yttrium-doped Hf0.75Zr0.25O2 in the polar Pca2_1 phase, Y on 12.5% of cation sites with compensating V_O on 3.12% of O sites, stress-free boundary conditions, one quasirandom Hf21Zr7Y4O62 simulation cell, whole-cell polarization switching that swaps polar and spacer layers | r²SCAN+rVV10 | mean travel of the anions relative to the cations: 0.462 Å | effective charge of an anion over its travel: -1.97 e
yttrium-doped HfO2 in the polar Pca2_1 phase, Y on 6.25% of cation sites with compensating V_O on 1.56% of O sites, (001) epitaxial film, biaxial strain of +2%, alloy modelled by one Hf30Y2O63 SQS, spatially uniform switching by oxygen transit through the metal planes, via Pbcm | r²SCAN+rVV10 | mean travel of the anions relative to the cations: 0.732 Å | effective charge of an anion over its travel: -2.09 e
Si-alloyed polar Pca2₁ Hf0.25Zr0.75O2 with Si on 6.25% of cation sites, stress-free boundary conditions, one quasirandom Zr23Hf7Si2O64 simulation cell, whole-cell polarization switching that swaps polar and spacer layers | r²SCAN+rVV10 (remark: a more distorted form of the stress-free polar phase is lower) | mean travel of the anions relative to the cations: 0.426 Å | effective charge of an anion over its travel: -1.94 e
Hf0.5Zr0.5O2:(Al,F) in the polar Pca2₁ phase, 6.25% cation-site Al and 3.12% anion-site F, fully relaxed, one Hf15Zr15Al2O62F2 SQS, uniform switching through the tetragonal P4_2/nmc structure | r²SCAN+rVV10 (remark: the tetragonal structure is distorted) | mean travel of the anions relative to the cations: 0.527 Å | effective charge of an anion over its travel: -1.87 e